We ran a learned potential on hexagonal SnZnLa (P-6m2, hexagonal) (pair: Sn Zn) and found that its energy cost of the most favorable two-atom site exchange from a machine learning interatomic potential, in cells relaxed by that potential and not by DFT is 0.69 eV and its ΔE of the lowest-energy other atomic arrangement vs. the reference crystal by machine-learning force field (minimal cells, or any cell if clearly more stable than the reference, MLFF-relaxed and not DFT-relaxed) is -35 meV atom⁻¹.
We ran a learned potential on hexagonal Ni3Mn2La (P6/mmm, hexagonal) (pair: Mn Ni) and found that its energy cost of the most favorable two-atom site exchange from a machine learning interatomic potential, in cells relaxed by that potential and not by DFT is 0.50 eV and its ΔE of the lowest-energy other atomic arrangement vs. the reference crystal by machine-learning force field (minimal cells, or any cell if clearly more stable than the reference, MLFF-relaxed and not DFT-relaxed) is -4 meV atom⁻¹.
When triclinic NiNa2IO6 (P1, triclinic) (pair: Na Ni) is calculated with a learned potential, the energy cost of the most favorable two-atom site exchange from a machine learning interatomic potential, in cells relaxed by that potential and not by DFT is 1.64 eV and the ΔE of the lowest-energy other atomic arrangement vs. the reference crystal by machine-learning force field (minimal cells, or any cell if clearly more stable than the reference, MLFF-relaxed and not DFT-relaxed) is 132 meV atom⁻¹.
We ran a learned potential on tetragonal Pb2Tl2Te3 (I-4, tetragonal) (pair: Pb Tl) and found that its energy cost of the most favorable two-atom site exchange from a machine learning interatomic potential, in cells relaxed by that potential and not by DFT is 0.12 eV and its ΔE of the lowest-energy other atomic arrangement vs. the reference crystal by machine-learning force field (minimal cells, or any cell if clearly more stable than the reference, MLFF-relaxed and not DFT-relaxed) is -6 meV atom⁻¹.